Crystal  Symmetry  System  expt.  Theory  Remark  Result
ZrTiSi4  Amm2, No. 38  -  -  LDA  -  lattice parameter a 3.591 Å; lattice parameter b 3.572 Å; unit cell dimension c 13.95 Å; ρ 4.666 g/cm^3; avg. NN distance rNN 2.514 Å; minimum first-shell distance around Si 2.387 Å
In3GaO6  R3  +3% biaxial strain in the (0001) plane  -  PBE  -  lattice parameter a 5.618 Å; unit cell dimension c 14.07 Å; ρ 6.606 g/cm^3; avg. NN distance rNN 2.109 Å; minimum first-shell distance around In 2.165 Å; longest center-to-vertex distance in the In coordination polyhedron 2.340 Å
WMoO6  Pmn21, No. 31  -  -  r2SCAN+rVV10  -  lattice parameter a 3.720 Å; lattice parameter b 13.76 Å; unit cell dimension c 3.833 Å; ρ 6.363 g/cm^3; avg. NN distance rNN 1.776 Å; minimum first-shell distance around O 1.673 Å
Ca2TiSnO6  P4/mmm, No. 123  -  -  r2SCAN  -  lattice parameter a 3.950 Å; unit cell dimension c 7.869 Å; ρ 4.635 g/cm^3; avg. NN distance rNN 2.101 Å; minimum first-shell distance around Sn 1.975 Å; longest center-to-vertex distance in the Sn coordination polyhedron 2.034 Å
Ti3MoSi3Ge  Pmm2, No. 25  (001) in-plane biaxial strain of +2.4%  -  PBEsol  -  lattice parameter a 3.583 Å; lattice parameter b 4.528 Å; unit cell dimension c 7.340 Å; ρ 5.528 g/cm^3; avg. NN distance rNN 2.551 Å; minimum first-shell distance around Ge 2.595 Å
La2ScAlO6  P4/mmm, No. 123  pressure: 7.5 GPa  -  r2SCAN  -  lattice parameter a 3.900 Å; unit cell dimension c 7.670 Å; ρ 6.343 g/cm^3; avg. NN distance rNN 2.052 Å; minimum first-shell distance around La 2.692 Å; longest center-to-vertex distance in the La coordination polyhedron 2.779 Å
GeSiO4  P1, No. 1  P1 atomic arrangement with 50% mixed pairs  -  PBE  -  lattice parameter a 5.083 Å; lattice parameter b 5.139 Å; unit cell dimension c 17.00 Å
PbGe5C2  P3m1, No. 156  -  -  PBEsol  -  lattice parameter a 3.283 Å; unit cell dimension c 15.05 Å; ρ 7.026 g/cm^3; avg. NN distance rNN 2.241 Å; minimum first-shell distance around Pb 2.941 Å; longest center-to-vertex distance in the Pb coordination polyhedron 3.290 Å
21R-SiC  -  -  a = 3.08, c = 52.89 Å (21R); SiC (6H, P63mc): density 3.22 g/cm³ (ceramic, 298 K, hot-pressed SiC-N grade, minor sintering additives, about 0.6 wt% O)  LDA  -  lattice parameter a 3.059 Å; unit cell dimension c 52.52 Å; ρ 3.286 g/cm^3; avg. NN distance rNN 1.873 Å; shortest Si nearest-neighbor distance 1.872 Å
W2MoCrN4  Cm, No. 8  (100) in-plane biaxial strain of -1.5%  -  PBE  doubtful  lattice parameter a 12.31 Å; lattice parameter b 2.789 Å; unit cell dimension c 4.836 Å; ρ 12.43 g/cm^3; avg. NN distance rNN 2.106 Å; minimum first-shell distance around Cr 2.080 Å
spinel CuAl5S8  -  -  Cu0.5Al2.5S4 (alloy, spinel, Fd-3m): density 3.06 g/cm³ (X-ray density)  PBE  -  lattice parameter a 10.03 Å; ρ 2.994 g/cm^3; avg. NN distance rNN 2.324 Å
WZrS4  I-4, No. 82  -  -  PBE  -  lattice parameter a 5.569 Å; unit cell dimension c 10.44 Å; ρ 4.136 g/cm^3; avg. NN distance rNN 2.294 Å
Sr4VOsO8  Cmmm, No. 65  -  -  PBE+U  -  lattice parameter a 5.484 Å; lattice parameter b 5.540 Å; unit cell dimension c 12.87 Å
PbGe2Te3  P-3m1, No. 164  (0001) in-plane biaxial strain of +0.5%  -  PBE  -  lattice parameter a 4.375 Å; unit cell dimension c 10.79 Å; ρ 6.828 g/cm^3; avg. NN distance rNN 3.063 Å; minimum first-shell distance around Ge 3.022 Å; longest center-to-vertex distance in the Ge coordination polyhedron 3.032 Å
Cu6TaNbTe8  P-42m, No. 111  -  -  PBEsol  -  lattice parameter a 5.859 Å; unit cell dimension c 11.72 Å; ρ 6.920 g/cm^3; avg. NN distance rNN 2.584 Å
Nb5Cu4Si4  I4/m  -  a = 10.191, c = 3.6 Å (tetragonal, X-ray diffraction)  PBE  -  lattice parameter a 10.23 Å; unit cell dimension c 3.612 Å; ρ 7.296 g/cm^3; avg. NN distance rNN 2.448 Å; minimum first-shell distance around Si 2.343 Å; longest center-to-vertex distance in the Si coordination polyhedron 2.788 Å